DFT results

Crystal, Space group, Case, Method, Density of states within about 0.4 eV of the Fermi level [states/eV per atom]
dihafnium sulfide (Hf2S), P-3m1, "W atom occupying a Hf lattice site (W_Hf), 1 out of 18", DFT (r2SCAN), 0.401
Zr6RuIn, R-3, -, rMS-RPBEl, 0.970